Calculated properties

| Formula | Symmetry | Case | Method | Remark | Result |
|---|---|---|---|---|---|
| bare Co(0001) | - | Zn atom (bonded to 3 Co of the surface) of the adsorbed product of the step ZnEt* → Zn* + Et* (earlier: ZnEt2 dissociates at its bond to Et), coverage 1.19 per nm² | r2SCAN on r2SCAN+rVV10 geometries | the product may have lower forms | initial-state Bader charge of Zn (no core hole) 0.08 e; atoms-in-molecules (AIM) charge on Zn with the core vacancy present and its charge counted 0.23 e; gain in QTAIM electron population of the adsorbate due to the core hole (exaggerates the charge transfer) 0.84 |
| titanium monosilicide | No. 62 | Ti randomly substituted for Si, orientational average without atomic motion, starting from ferromagnetic order, defects on 24% of silicon positions or 12.0 out of 100 sites in the crystal | LDA + Kubo-Greenwood on PBEsol geometries | may be somewhat high, as the method gives the perfect crystal a resistivity too; the host has few or slow carriers, so it may be off severalfold; the lattice partly rebuilt itself on relaxing; a cell changed shape, which a film might not allow; relaxed without spin | spin-up residual resistivity (spin parallel to the initial moments) 360 μΩ·cm; spin-resolved residual resistivity for spin opposite to the starting magnetization 360 μΩ·cm |
| gaseous Pt(MeCp)Me3 | - | name: trimethyl(methylcyclopentadienyl)platinum | binary-encounter-Bethe (BEB) theory on G0W0 levels//ωB97X-D3(BJ) | not checked against measurements | total EI cross section (8 eV) 0.0123 Å²; total EI cross section (10 eV) 0.946 Å²; total EI cross section (12 eV) 2.56 Å²; total EI cross section (15 eV) 6.33 Å²; total EI cross section (20 eV) 13.7 Å²; total EI cross section (30 eV) 23.9 Å² |
| LaAlO3 in non-crystalline form | - | reaction Al-O + H2S → Al-SH + H-O of one molecule with one Al-O bond, one representative site: d(Al–O) = 1.76 Å, attacked Al neighbors 4 O, leaving O neighbors 2 Al + 1 La, ∠Al–O–X = 120°, 134° from this bond | r2SCAN+rVV10 | a learned potential made the glass; other bonds change too; the molecule falls apart with no barrier; the attacked bond doesn't fully break | change in zero-point energy on reaction (from the free molecule and the empty glass) 0.19 eV |
| clean (111) surface of rhodium | - | surface Rh atom (bonded to 9 Rh, and to Cl and W of the adsorbate; 0.1 Å above the adsorbate-free surface's top heavy atom; one of 2 alike) beside the adsorbed product of the step WCl4* → WCl3* + Cl* (earlier: WCl5 dissociates at its bond to Cl), areal coverage of 1.01 per square nanometer | r2SCAN+rVV10 | the product may have lower forms | Rh-Rh bond length (min) 2.67 Å; longest Rh–Rh bond length 2.80 Å; Rh(surface)-Cl(adsorbate) bond distance 2.46 Å; Rh(surface)-W(adsorbate) bond distance 2.85 Å |
| ordered Hf0.5Zr0.5O2 | No. 7 | Y_{Hf}-N_{O} associate, polar orthorhombic phase, Hf and Zr in alternate (001) planes, charge +3, spin 1/2, on the O site with 2 Hf and 1 Zr at a mean 2.11 Å, about C1 symmetry, nucleus: Hf with 7 O at 2.07 to 2.34 Å, 3.19 Å from the atom with the most spin | PBEsol on HSE06 geometries | the isotropic part lacks core polarization | A_iso(¹⁷⁷Hf) 23.8 MHz; ¹⁷⁷Hf dipolar HFC A_dip (A∥ = A_iso + 2A_dip) 3.19 MHz |
| amorphous InGaZnO4 surface carrying 6.9 × 10¹⁴ OH/cm² | - | band of the rock of CH2 bonded to C and N (mixed with the rock of CH3 bonded to C; the lower in wavenumber of 2 such; 2 modes per cell) at the reacting site before the step O-H* + O-SiH2(NEt2)* → (O)2SiH2* + HNEt2 (earlier: SiH2(NEt2)2 binds at O-H and loses NEt2 as HNEt2), 1.2 nm² per periodic cell | r2SCAN+rVV10 | one small patch, and a learned potential made the glass | portion of the band attributable to the stated motion 48 % |
| amorphous gallium zinc oxide with an atomic Ga:Zn ratio of 2:1 | - | O atom (bonded to 2 Ga and 1 Zn; 1.66 Å from the defect) at interstitial H (charge -1; as a hydroxyl; nearest metals Ga at 2.4 Å, Ga at 2.4 Å, Ga at 2.7 Å, Zn at 2.8 Å and Ga at 3.1 Å) | r²SCAN | such values missed their lab check; a learned potential made the glass; metals trap two of the electrons; includes a lasting rearrangement of the glass; the sign means little, as η is near 1 | NQCC C_Q for ¹⁷O 3.83 MHz; quadrupolar asymmetry 0.91 |
| trimolybdenum silicide | No. 223 | Br at a vacancy trap on the Mo sublattice, Br with 6 Mo and 3 Si neighbors, including Mo vacancy formation, chemical potentials from gaseous Br2 for Br and the pure element for Mo | r²SCAN | not checked against measurements | solution energy without ZPE correction 5.05 eV; E_sol (with ZPE) 5.07 eV |
| bare monoclinic ZrO2(-111) | - | surface Zr atom (bonded to 6 O, and to Cl of the adsorbate; 1.3 Å below the adsorbate-free surface's top heavy atom; one of 3 alike) beside intact adsorbed TiCl4, coverage 0.75 per nm² | r2SCAN ΔSCF on r2SCAN+rVV10 geometries | its lab check passed, but had no case like this; its calibration, in a metal, may not carry over; less sure for a transition metal in a compound | Zr 3d5/2 binding energy (referenced to the vacuum level of the adsorbate-free surface, calibrated to one measured line) 186.81 eV |
| HF-mediated Ge–O cleavage of GeF3-OSiH3 in water (cluster model for the oxide of SiGe) | - | 3 extra explicit H2O, [etchant] = 1 M, associative pathway | ωB97M-V/C-PCM//B3LYP-D4 | this method missed its lab check | free energy of intermediate 1 (adduct) at 25 °C with respect to the separated reactants -13.9 kJ/mol; relative Gibbs energy of TS2 (Ge-O formation and H transfer, 25 °C, separated reactants = 0) -10.3 kJ/mol |
| cubic yttrium sesquioxide | - | Si_{Y}-Ge_{Y} associate, charge +1, spin 1/2, on the Y site with 6 O at a mean 2.28 Å and the Y site with 6 O at a mean 2.28 Å, about C1 symmetry, nucleus: O with 1 Ge at 1.85 Å and 3 Y at 2.36 to 2.48 Å, 1.85 Å from the atom with the most spin | r2SCAN on HSE06 geometries | this charge is never the stable one | ¹⁷O quadrupole coupling constant -4.87 MHz; Voronoi atomic spin population ρ 0.055 electrons |
| amorphous oxide with a metal composition of In:Ga:Zn = 1:3:6 | - | Ga atom (bonded to 4 O at 1.82 to 1.88 Å), quenched sample no. 7, free of defects | LAK on r2SCAN geometries | such values missed their lab check; a learned potential made the glass | ⁷¹Ga quadrupole coupling C_Q (eQV_zz/h) -14.0 MHz |
| homogeneous gas-phase protolytic reaction between Ti(NH2)Br3 and NH3 producing Ti(NH2)2Br2 and HBr | - | - | CCSD(T)//ωB97X-D3(BJ) | the same calculation in ωB97M-V missed its lab check on activation energies; the saddle lies below the separated products; its basis overbinds saddles with such heavy atoms, so the barrier is probably too low | enthalpic barrier at 298 K from infinitely separated reactants along the singlet reaction path 55.0 kJ/mol |
| clean rutile TiO2(110) | - | ordered monolayer of the amine C4H11N (R-NH2 → RNH2*, R = butyl) | r2SCAN+rVV10 on rev-vdW-DF2 geometries | not checked against measurements; sensitive to the slab's thickness; a small difference, which magnifies errors | energy change per molecule added on taking the packing density from 2.61 to 3.49 per nm² (negative if energy is released) -1.1 eV |
| hexagonal La2O3, clean (0001) surface | - | ordered monolayer of the thiol C6H6S (R-SH → RS* + H*, R = phenyl, H* on a surface anion), molecules packed at 2.99 per nm², 2 to a cell | rev-vdW-DF2 | this kind of calculation missed its lab check; includes a rearrangement of the surface | molecular layer thickness, taken as the vertical distance from the uncoated surface's top atom to the layer's top atom, H not counted 4.4 Å |
| dimerized Si(100) (2×1) with a single Br chemisorbed on every dimer atom | - | one impact of a neutral 50 eV Ar atom, incident at 30° from the normal, on a line that passes 1.79 Å from Br 2.1 Å above the top and 1.40 Å from Si at the top, slab at 0 K, depths below the host's highest atom, negative above it | r2SCAN molecular dynamics | one trajectory, not a mean | projectile KE after 26.7 fs 43.64 eV; projectile KE after 31.2 fs 43.43 eV; projectile KE after 47.9 fs 14.12 eV; projectile KE after 192.5 fs 1.08 eV; projectile KE after 322.7 fs 1.41 eV; projectile KE after 418.1 fs 1.64 eV |
| amorphous indium gallium oxide with an atomic In:Ga ratio of 1:5 | - | O atom (bonded to 3 Ga; 3.91 Å from the defect) at interstitial H (charge -1; as H on metal; nearest metals Ga at 1.5 Å, In at 2.5 Å, Ga at 2.8 Å, Ga at 2.9 Å and Ga at 3.2 Å) | HSE06 on r2SCAN geometries | such values missed their lab check; a learned potential made the glass; usually not the lowest form at this charge | NQCC C_Q for ¹⁷O 6.71 MHz |
| TaN | P-62m | interstitial He, most stable site, He next to 4 Ta and 6 N | r²SCAN | - | smallest ħω of the three localized He modes in a rigid host lattice 47 meV; He LVM energy (middle of 3 modes, fixed host) 67 meV; highest He vibrational frequency ħω in the rigid-lattice approximation 69 meV |
| amorphous oxide with a metal composition of In:Ga:Zn = 1:1:2 | - | Zn atom (bonded to 4 O; 2.86 Å from the defect) at interstitial H (charge -1; as a hydroxyl; nearest metals Zn at 2.4 Å, In at 2.6 Å, In at 2.7 Å, Ga at 2.9 Å and Zn at 2.9 Å) | LAK on r2SCAN geometries | such values missed their lab check; a learned potential made the glass; it may ionize in a larger cell; metals trap two of the electrons, and in HSE06 such forms are almost never as stable as charge +1; includes a lasting rearrangement of the glass | ⁶⁷Zn NQCC (C_Q) 23.5 MHz |
| reaction Ti(N(CH3)2)2Cl2* + Si* → Ti(N(CH3)2)2Cl* + SiCl* on Si-terminated C49-TiSi2(021) (axes a < c < b) | - | - | harmonic transition-state theory on rev-vdW-DF2 | this method missed its lab check on barriers | base-10 logarithm of the per-site forward rate constant in s⁻¹ at 200 °C and unit coverages 6.4; base-10 logarithm of the per-site forward rate constant in s⁻¹ at 300 °C and unit coverages 7.4; base-10 logarithm of the per-site forward rate constant in s⁻¹ at 400 °C and unit coverages 8.0; log10 of the reverse rate coefficient in s⁻¹ per surface site at 300 °C, for unit coverages of the reacting species 5.5 |
| polar Pca2₁ HfO2 with cation-site fractions of 9.38% La and 9.38% V | - | cell relaxed to zero stress, single Hf26La3V3O64 SQS, all units switched together through Pbcm, oxygen penetrating the cation planes | r2SCAN+rVV10 | the polar phase is strongly distorted | transition-state cell volume normalized per cation site 33.24 Å^3; calculated band gap (at the transition state) 1.96 eV |
| 2H-tungsten(IV) selenide | No. 194 | H_{i}-Ta_{W} associate, 2H polytype, at the measured lattice, charge 0, C2v symmetry, local vibrational mode: the highest of 3 | HSE | - | wave number within the harmonic approximation 1420 1/cm |
| zincblende zinc monosulfide | - | point defect P_{Zn} | r2SCAN with HSE06 band edges | a charge may not be stable; a further charge may be stable | lowest charge state that is stable -2 e |
| oxygen interstitial (O_i) in a-In-Ga-Zn-O with In:Ga:Zn = 3:2:1 | - | average over sites | HISS | a learned potential made the glass; not checked against measurements; it may sooner change its charge at most sites; a lower hop is often missed | lowest single-hop barrier (charge 0, the O-O bond passes to another pair of O) 1.78 eV |
| amorphous In-Ga oxide (In:Ga = 2:1) | - | O atom (bonded to 2 In and 1 Ga at 1.84 to 2.13 Å), defect-free, quenched sample 7 | LAK on r2SCAN geometries | such values missed their lab check; a learned potential made the glass | NQCC C_Q for ¹⁷O 4.01 MHz |
| sinoite (disilicon dinitride oxide) | - | point defect Bi_{Si}, M_tot = 1 μ_B at q = -2, M_tot = 0 μ_B at q = -3, metastable state at q = -2 | HISS | it has rearranged away from the named sites; one charge is never the lowest (negative U); the same atoms are lower as another defect; this method missed its lab check | (-2/-3) level relative to the valence band maximum 5.96 eV; (-2/-3) level's depth below the conduction band minimum 1.46 eV |
| bare tetragonal SrTiO3(001), TiO2-ended | - | ordered monolayer of the phosphonic acid C10H6F17O3P (R-PO(OH)2 → RPO3H* + H*, R = 1H,1H,2H,2H-perfluorodecyl, H* on a surface anion), molecules packed at 1.65 per nm², 1 to a cell | r2SCAN+rVV10 on rev-vdW-DF2 geometries | not checked against measurements | reaction energy per molecule relative to the uncoated surface and gas-phase molecules (negative = favorable) -4.27 eV |
| BN | F-43m | Ni on B's site, charge -1, spin 1, about Cs symmetry, nucleus: B with 4 N at 1.51 to 1.59 Å, 2.58 Å from the atom with the most spin, mean of 2 alike | PBEsol on HSE06 geometries | - | ¹¹B isotropic HFCC -0.96 MHz; axial part b of the boron-11 hyperfine tensor (where A∥ = a + 2b) 1.11 MHz; CQ(¹¹B) -0.51 MHz; Voronoi atomic spin population ρ 0.008 electrons |
| hydroxylated (101) face of α-cristobalite SiO2 with 4.9 OH nm⁻² present as single silanols | - | band of the antisymmetric C-H stretch of CH3 bonded to Si (4 modes per cell) at the reacting site after the step O-H* + SiMe3(OMe) → O-SiMe2(OMe)* + CH4, 1.6 nm² per periodic cell | rev-vdW-DF2 | not checked against measurements; the product may have lower forms | out-of-plane IR intensity per cell 4.7 km/mol |
| β-Si3N4(0001) with NH2 and NH coverages of 6.0 and 6.0 nm⁻² | - | band of the Mo-N stretch of N bonded to two C and Mo (mixed with the skeletal bend at Mo bonded to four N; the higher in wavenumber of 2 such; one mode per cell) at the reacting site after the step N-H* + Mo(NtBu)2(NMe2)2 → N-Mo(NtBu)2(NMe2)* + HNMe2, 1.5 nm² per periodic cell | rev-vdW-DF2 | not checked against measurements; the product may have lower forms | out-of-plane IR intensity per cell 0.2 km/mol |
| aqueous cleavage of the Si-O bond of Si(OH)3-OB(OH)3⁻ (a cluster model of borosilicate glass) by HO2⁻ (keeping its O-O bond) | - | 3 extra explicit H2O, [etchant] = 1 M, associative pathway | ωB97M-V/C-PCM//B3LYP-D4 | this method missed its lab check; continuum solvation is poor at so high a charge | overall free-energy barrier ΔG‡ (25 °C, largest climb from the reactants or any earlier minimum) 60.5 kJ/mol; log10(k_Eyring/s⁻¹) per bond at 25 °C with 1 mol/L etchant 2.2 |